Calculated properties

Task: estimate the r2SCAN meta-GGA result for an In atom (bonded to 5 O; 3.80 Å from the defect) at an O vacancy (charge 0; the missing O was bonded to 2 In, 1 Ga and 1 Zn; nearest metals Ga at 1.6 Å, Zn at 1.7 Å, In at 2.5 Å, In at 3.2 Å and Ga at 3.8 Å) in amorphous InGaZnO4 of low density (5.24 g/cm³) (remark: not checked against measurements; a learned potential made the glass; with the core hole its sign may differ).
Answer: initial-state In 1s core-level binding energy shift relative to the In average in the defect-free film -0.67 eV and initial-state In 1s core-level binding energy shift relative to the same atom in the defect-free structure -0.07 eV

Q: What does HSE06 hybrid DFT give for an O vacancy near the interface of amorphous Al2O3 on amorphous SiO2 (2.1 Å into the amorphous Al2O3 from interface 1) (remark: one site in one model; an unsure charge correction; a lower structure may be missing; this method missed its lab check)?
A: The thermodynamic charge-state transition energy (+2/0) measured from the valence band top of amorphous Al2O3 is 3.87 eV.

Q: What does ωB97M-V//r2SCAN+rVV10 give for the reaction Ru(dmbd)(CO)3 → Ru(dmbd)(CO)2* + CO (Ru(dmbd)(CO)3 = tricarbonyl(2,3-dimethylbutadiene)ruthenium) on (0001) surface of β-Si3N4 with 6.0 OH and 6.0 NH groups per square nanometre (1.50 nm² periodic slab model) (remark: r2SCAN+rVV10 missed its lab check on barriers; the slab has a lower form)?
A: The barrier height measured from the adsorbed state is 1.46 eV and the TS energy relative to separated reactants is 0.75 eV.

Task: estimate the r2SCAN+rVV10 result for ilmenite-type AgTaO3 (stress-free, space group P-1) (remark: not checked against measurements; the ilmenite-type cell's phonons weren't tested).
Answer: shortest lattice parameter 5.348 angstrom, second-longest unit-cell edge 5.348 angstrom, longest cell parameter 16.216 angstrom, volume per formula unit 66.93 Å^3 and maximum atomic displacement from ideal positions 0.10 angstrom

Q: What does r2SCAN+rVV10//rev-vdW-DF2 give for WOI2 on W(110) (remark: the same calculation in rev-vdW-DF2 missed its lab check on binding energies; some starts fell apart, so it may be short-lived)?
A: The harmonic ΔG_ads at 200 °C, 10 Pa is -4.93 eV, the harmonic ΔG_ads at 300 °C, 10 Pa is -4.62 eV and the harmonic ΔG_ads at 400 °C, 10 Pa is -4.32 eV.

Q: What does HSE06 on r2SCAN geometries give for an O atom (bonded to 1 In and 2 Ga; 3.22 Å from the defect) at an O vacancy (charge +2; the missing O was bonded to 4 Ga; nearest metals Ga at 2.1 Å, Ga at 2.1 Å, Ga at 2.1 Å, Ga at 2.2 Å and Ga at 3.3 Å) in amorphous indium gallium oxide with an atomic In:Ga ratio of 1:2 (remark: such values missed their lab check; a learned potential made the glass)?
A: The nuclear quadrupole coupling constant C_Q of ¹⁷O is 4.74 MHz.

Q: What does PBEsol ΔSCF on r2SCAN+rVV10 geometries give for an Al atom (bonded to C and 2 Cl, and to O of the surface) of intact adsorbed AlMeCl2 on a-SiO2 (4.1 OH/nm²) (θ = 0.69 nm⁻²) (remark: not checked against measurements; one small patch, and a learned potential made the glass; the surface is metastable, as it has a lower form)?
A: The core-level Al 2p3/2 binding-energy shift (relative to Al bonded to C and 2 Cl in gaseous AlMeCl2) is -1.38 eV.

Q: What does RPBE on rescaled r2SCAN geometries give for a self-supporting film (orientation (0001), thickness 0.43 nm) of hexagonal tantalum nitride (TaN) in P-6m2 (3 atomic layers, Ta-terminated on both sides, T = 300 K, transport along [11-20]) (remark: not checked against measurements; functionals differ widely on its moments)?
A: The width-normalized ballistic conductance at ΔEF = -0.2 eV is 9.87 G₀/nm, the width-normalized ballistic conductance at ΔEF = -0.1 eV is 9.06 G₀/nm, the width-normalized ballistic conductance at ΔEF = +0.1 eV is 5.93 G₀/nm and the width-normalized ballistic conductance at ΔEF = +0.2 eV is 4.73 G₀/nm.

Q: What does DFT (PBEsol) give for fluorine interstitial at the 60-degree dislocation with a 1/2⟨110⟩ Burgers vector in cubic copper (Cu) in Fm-3m (dislocation with b = 1/2⟨110⟩ lying along ⟨110⟩ in the (111) slip plane, defect–image distance 7.6 Å along the line)?
A: The F nearest-neighbour distance in bulk is 1.91 angstrom and the Löwdin charge of F in the bulk is -0.63 e.

Q: What does ωB97X-D3(BJ) give for gaseous c-C3H6⁺ (doublet, cation of: cyclopropane)?
A: The internuclear distance of the C–H bond is 1.085 angstrom, the r_min(C–C bond) is 1.476 angstrom and the maximum C-C bond length is 1.834 angstrom.

Task: estimate the ωB97M-V//r2SCAN+rVV10 result for the reaction La* + pyridine(g) → La(py)* (py = pyridine) at a top La atom (originally bonded to 9 F) on LaF3 (0001) surface (in-plane supercell area: 1.33 nm2) (remark: not checked against measurements).
Answer: reaction energy of the ligand uptake step -0.96 eV

Q: What does HSE06-D3(BJ)//r2SCAN+rVV10 give for the etch step *HfCl3 + HF(g) → *HfCl3-F + H (on 1 O) (HF splitting its H-F bond) on chlorinated monoclinic HfO2(-111), with 2.3 terminal Cl and 6.9 bridging Cl per nm² (1.31 nm² cell) (remark: not checked against measurements; includes the strain of a crowded layer)?
A: The barrier height measured from the adsorbed state is 1.15 eV, the TS energy relative to separated reactants is 0.82 eV and the reverse reaction barrier is 0.38 eV.